Simulation summary

crystal  space group  case  method  remark  result
tantalum nitride  P-62m  vacancy-mediated Si diffusion, substitutional on the Ta site, paired with V_Ta  RPBE on r2SCAN geometries  not checked against measurements; activation energies built on it missed their lab check  activation energy for migration in the [001] direction 3.97 eV; Em (3D), upper bound 4.64 eV; highest transition-state energy among the impurity hops, referenced to the ground-state impurity–vacancy complex 3.97 eV
Ta4N5  I4/m  interstitial Ge diffusion  DFT-r2SCAN  not checked against measurements; a lower path may be missing  activation energy for migration in the [001] direction 3.61 eV; Em (3D), upper bound 4.35 eV; transition-state solution energy of Ge, highest saddle, vs. elemental bulk Ge 8.64 eV
diffusion of the interstitial B along the coincidence interface of tetragonal MoSi2(110) with Si-terminated 3C-SiC(111)  -  matched at 4:9 surface cells, rotated by 0.1°, SiC strained by -2% and -2.3%  DFT-PBEsol  the same calculation in r2SCAN missed its lab check; an idealized interface  energy barrier to migration along [-111] 1.75 eV; in-plane diffusion barrier normal to [-111] 2.04 eV; lowest activation energy for migration along the boundary minus that in the bulk -0.19 eV; migration barrier in the easiest direction minus the bulk's, plus the segregation energy -1.58 eV
IrSi  Pnma  Ag migration by the vacancy mechanism, on Si's site, paired with a vacancy of Si, axes b < a < c  DFT-r2SCAN  not checked against measurements; activation energies built on it missed their lab check  activation energy for migration in the [010] direction 1.12 eV; Em (3D), upper bound 2.13 eV; highest transition-state energy among the impurity hops, referenced to the ground-state impurity–vacancy complex 0.32 eV
diffusion of the interstitial C along the coincidence interface of tetragonal MoSi2(110) with Ti-terminated TiN(111)  -  matched at 4:9 surface cells, rotated by 0.1°, TiN strained by 0.9% and 0.6%  DFT-PBEsol  the same calculation in r2SCAN missed its lab check; an idealized interface  energy barrier to migration along [-111] 2.09 eV; in-plane diffusion barrier normal to [-111] 2.09 eV; lowest activation energy for migration along the boundary minus that in the bulk 1.69 eV; migration barrier in the easiest direction minus the bulk's, plus the segregation energy -1.77 eV
diffusion of the interstitial N in bulk C54 TiSi2  -  -  DFT-PBEsol  the same calculation in r2SCAN missed its lab check  migration energy 0.81 eV
alpha-quartz germanium dioxide  P3121  interstitial Fe diffusion, path: the lowest for long-range travel along one line, charge +3  DFT-HSE06  not checked against measurements  migration barrier 0.35 eV; ΔVm (> 0 if the migration barrier rises under compression) 6.2 Å^3
tantalum  Im-3m  interstitial Li diffusion  DFT-r2SCAN  not checked against measurements; too small to resolve in some methods; activation energies built on it missed their lab check  migration energy for three-dimensional diffusion 0.00 eV